Calculated properties

Task: estimate the r2SCAN on r2SCAN+rVV10 geometries result for a surface Hf atom (bonded to 7 O and H; 2.0 Å below the adsorbate-free surface's top heavy atom) beside intact adsorbed SiH3(NEt2) on hydroxylated monoclinic HfO<sub>2</sub> (-111) facet with 2.3 terminal OH and 2.3 μ-OH groups per nm² (surface coverage 0.76 nm⁻²).
Answer: ground-state Bader charge of Hf 2.61 e and atoms-in-molecules (AIM) charge on Hf with the core vacancy present and its charge counted 2.72 e